DFT results

## gas-phase dissociative ionization e⁻ + InMe3(NH3) → InMe3 + NH3⁺ + 2 e⁻
ωB97M-V//ωB97X-D3(BJ) results
remark: not checked against measurements
thermochemical threshold Eth(0 K): 10.75 eV

## gas-phase dissociative ionization e⁻ + InMe(NEt2) → InMe⁺ + NEt2 + 2 e⁻
PBE0-D3(BJ)//ωB97X-D3(BJ) results
remark: not checked against measurements
thermochemical threshold Eth(0 K): 8.30 eV

## the gas-phase dissociative electron attachment e⁻ + V(iPr)Cl3 → V(iPr)Cl2 + Cl⁻
ωB97M-V//ωB97X-D3(BJ) results
remark: not checked against measurements
thermochemical threshold Eth(0 K): -0.34 eV

## gas-phase dissociative ionization e⁻ + Rh(C5Me5)(C2H4) → Rh(C2H4)⁺ + C5Me5 + 2 e⁻
PBE0-D3(BJ)//ωB97X-D3(BJ) results
remark: not checked against measurements
thermochemical threshold Eth(0 K): 10.23 eV

## the gas-phase dissociative electron attachment e⁻ + BiF4 → BiF3 + F⁻
B2GP-PLYP-D3(BJ)//ωB97X-D3(BJ) results
remark: not checked against measurements
thermochemical threshold Eth(0 K): -2.47 eV

## gas-phase ion-pair formation e⁻ + Ru(C4H6) → Ru⁻ + 1,3-C4H6⁺ + e⁻, ligand: butadiene
B2GP-PLYP-D3(BJ)//ωB97X-D3(BJ) results
remark: not checked against measurements; an atom's spin-orbit lowering may be too small
thermochemical threshold Eth(0 K): 10.49 eV

## the gas-phase dissociative ionization e⁻ + Ru(allyl)Br → Ru(allyl)⁺ + Br + 2 e⁻
CCSD(T)//ωB97X-D3(BJ) results
remark: not checked against measurements
thermochemical threshold Eth(0 K): 10.22 eV

## gas-phase electron-impact dissociative ionization e + IrO2F → IrOF⁺ + O + 2e
ωB97M-V//ωB97X-D3(BJ) results
remark: not checked against measurements; unsure, as CCSD(T) disagrees
thermochemical threshold Eth(0 K): 14.61 eV